Calculated properties

At the r2SCAN with HSE06 band edges level, V_Si in monoclinic Zn2Si2SbAs3 in C2, No. 5 (optimal growth conditions for forming the defect) (remark: further charges may be stable) shows a formation energy with Fermi level in mid gap of 1.73 eV.